DFT results

CaGe3Ir (Pm-3n) was studied in r²SCAN, where its energy of formation equals -0.54 eV/atom.
BiPdTe (P63/mmc) was studied in r²SCAN+rVV10, where its energy of formation equals -0.01 eV/atom.
Ge3Y4 (I-43d) was studied in r²SCAN, where its energy of formation equals -1.01 eV/atom.
NiGa2O4 (P21/m) was studied in r²SCAN+U, where its energy of formation equals -1.90 eV/atom.